Within GGA-PBEsol, tetragonal (P42/nmc) HfO2 with Ce on 6.25% of the cation sites (clamped to the polar phase's (001) plane at 0% biaxial strain, in its own lowest orientation, one quasi-random Hf30Ce2O64 cell) (remark: the same calculation in r2SCAN+rVV10 missed its lab check; functionals disagree widely) is found to have a mean static permittivity (at fixed strain) of 94.6, a static permittivity normal to the film (at fixed strain, with its fourfold axis in the film's plane) of 133.0, a lowest principal static permittivity (at fixed strain) of 19.3, a middle principal static permittivity (at fixed strain) of 126.0 and a highest principal static permittivity (at fixed strain) of 138.4.

Within harmonic transition-state theory on RPBE//rev-vdW-DF2, CHCHC* → CCHC* + H* on Rh(111) precovered with 4.0 C/nm² (supercell area of 1.01 nm²) (remark: the layer rearranges into a higher form than its reference, and a lower one may exist) is found to have a log10 of the forward rate constant in s⁻¹ (200 °C) of 5.7, a log10 of the forward rate constant in s⁻¹ (300 °C) of 7.0, a log10 of the forward rate constant in s⁻¹ (400 °C) of 7.9 and a log10 of the backward rate constant in s⁻¹ (300 °C, per site at unit coverages) of 9.1.

gadolinium-doped Hf0.5Zr0.5O2 in the polar Pca2_1 phase, Gd on 6.25% of cation sites with compensating V_O on 1.56% of O sites (fully relaxed Hf15Zr15Gd2O63 supercell, one special quasi-random structure) was studied in HSE (remark: not checked against measurements), where its lattice constant a equals 5.275 Å, its lattice constant b equals 5.065 Å and its lattice constant c equals 5.105 Å.

the CHCHCHC* + O* → CCHCHC* + OH* step on the (0001) surface of Ru was studied in RPBE//rev-vdW-DF2, where its activation barrier from the separately adsorbed reactants equals 1.49 eV.

The reaction OH* + CF3C2H4SH → C3H4F3S* + H2O on a-SiO2 (4.1 OH/nm²) (surface cell area 1.45 nm²) was studied in ωB97M-V//r2SCAN+rVV10 (remark: r2SCAN+rVV10 missed its lab check on barriers; an unconfirmed saddle; one patch of a glass that a learned potential made; the slab has a lower form), where its activation barrier (from the adsorbed state) equals 1.61 eV and its transition-state energy (relative to the separated reactants) equals 0.77 eV.

Within ωB97M-V/C-PCM//B3LYP-D4, the cleavage of the Si–C bond in Si(OH)3-C(SiH3)3 (model cluster for SiC or SiCO) by aqueous F⁻ (3 extra explicit H2O, [etchant] = 1 M, associative pathway) (remark: this method missed its lab check) is found to have a Gibbs energy of the reactant complex relative to the separated reactants (25 °C) of -3.4 kJ/mol, a Gibbs energy of the first transition state relative to the separated reactants (Si-F forms, 25 °C) of 40.0 kJ/mol, a Gibbs energy of the intermediate relative to the separated reactants (adduct, 25 °C) of 30.4 kJ/mol, a Gibbs energy of the second transition state relative to the separated reactants (Si-C breaks and H transfer, 25 °C) of 66.2 kJ/mol and a Gibbs energy of the product complex relative to the separated reactants (25 °C) of -44.7 kJ/mol.

Within r²SCAN, an O atom (bonded to 4 In; 2.76 Å from the defect) at an O vacancy holding two H (charge 0; as two H on metals; the missing O was bonded to 4 In; nearest metals In at 2.2 Å, In at 2.2 Å, In at 2.2 Å, In at 2.3 Å and In at 3.7 Å) in In-Ga-Zn oxide (amorphous, 4:1:1 metal atomic ratio) (remark: such values missed their lab check; a learned potential made the glass; includes a lasting rearrangement of the glass) is found to have a quadrupole coupling C_Q of ¹⁷O of -2.82 MHz and a field-gradient asymmetry η of 0.80.

Within HSE, vacant O site near the boundary between non-crystalline SiO2 and non-crystalline InGaZnO4 (model 2) (5.4 Å into the amorphous SiO2 from interface 1, total charge 0, reaction: Si-Si + NH3 → Si-NH2 + H-Si) (remark: one path at one site in one model; not checked against measurements) is found to have a forward barrier of 2.56 eV, a reverse barrier of 1.93 eV and a reaction energy (final less initial state) of 0.63 eV.

Within r2SCAN+rVV10, the reaction Si2H6(g) → SiH3* + SiH3* (dissociative adsorption) at the two atoms of one dimer (bare Ge and bare Ge) on otherwise H-covered Si0.75Ge0.25(001)-2×1, strained to the lattice of Si (−1.0%) (2.36 nm² cell) (remark: one random arrangement of the alloy) is found to have a Si-Ge distance at the transition state (a bond that the reaction forms, shorter of two) of 2.79 Å, a Si-Ge distance at the transition state (a bond that the reaction forms, longer of two) of 3.41 Å, a Si-Si distance at the transition state (a bond that the reaction breaks) of 2.49 Å and a lower bound on the transition state's imaginary frequency of 111 cm-1.

Within r2SCAN+rVV10 on rescaled r2SCAN geometries, H_i migration in orthorhombic molybdenum mononitride (Pnma) (remark: not checked against measurements) is found to have a migration barrier for diffusion in three dimensions (without zero-point energy) of 0.64 eV and a migration barrier for diffusion in three dimensions (with zero-point energy from r2SCAN) of 0.67 eV.

Within r2SCAN-D4/SMD//B3LYP-D4 with no outer waters, the aqueous conversion of [PbCl(H2O)3]⁺ (distorted seesaw, singlet) to [PbCl(H2O)2]⁺ (trigonal pyramidal, singlet) (atom balance closed with H2O(liq)) (remark: not checked against measurements) is found to have a standard Gibbs energy change at 25 °C of 1.5 kJ/mol.

antipolar orthorhombic (Pbca) Hf0.5Zr0.5O2 with Mn on 6.25% of the cation sites and compensating vacancies on 3.12% of the O sites (stress-free, one quasi-random Hf15Zr15Mn2O62 cell) was studied in LDA (remark: not checked against measurements), where its energy relative to the polar Pca21 phase equals -13.5 meV per formula unit.

Within r²SCAN, interstitially incorporated Na in amorphous Si3N4 (charge state +1, averaged over cells) (remark: a learned potential made the glass) is found to have a Bader charge of Na (at the transition state of migration) of 0.83 e, a net spin moment (at the transition state of migration) of 0 μB, a distance from Na to its nearest atom (at the transition state of migration) of 2.06 Å and a strain energy of the glass (at the transition state of migration) of 1.93 eV.

the gas-phase dissociative electron attachment e⁻ + GaClI → GaI + Cl⁻ was studied in PBE0-D3(BJ)//ωB97X-D3(BJ) (remark: not checked against measurements), where its thermochemical threshold energy at 0 K equals -1.24 eV.

An In atom (neighbours O at 2.07, 2.07, 2.07 and 2.12 Å; nearest metal Ga at 3.06 Å; 2.43 Å from the defect) at an O vacancy (charge +1; the missing O was bonded to 3 In and 1 Zn; nearest metals Zn at 1.9 Å, In at 2.0 Å, In at 2.4 Å, In at 2.7 Å and Zn at 3.5 Å) in In-Ga-Zn oxide (amorphous, 2:1:1 metal atomic ratio) was studied in LAK on r2SCAN geometries (remark: not checked against measurements; a learned potential made the glass; the isotropic part lacks core polarization; this form is never the stable one in HSE06), where its isotropic ¹¹⁵In hyperfine coupling equals 45.0 MHz, its principal ¹¹⁵In hyperfine value (smallest in size) equals 28.0 MHz, its principal ¹¹⁵In hyperfine value (middle in size) equals 31.0 MHz and its principal ¹¹⁵In hyperfine value (largest in size) equals 77.0 MHz.

Within BEEF-vdW + harmonic transition-state theory on rescaled rev-vdW-DF2 geometries and vibrations, inward hopping of Cl at the Al termination of RuAl(100) (1.4 Cl atoms/nm², from the lowest-energy site within 2.15 Å below the surface to the lowest-energy site at a depth of 2.15–4.3 Å) (remark: not checked against measurements; a host atom moved far off its site; the saddle leads to a state with a displaced host atom) is found to have a log10 of the rate constant in s⁻¹ (200 °C) of -1.8, a log10 of the rate constant in s⁻¹ (300 °C) of 0.7 and a log10 of the rate constant in s⁻¹ (400 °C) of 2.4.